Simulation summary

When Ag2CuSn (100) (Pmn21) (4.6 Å thin film) is calculated with DFT (PBEsol), the work function is 4.54 eV.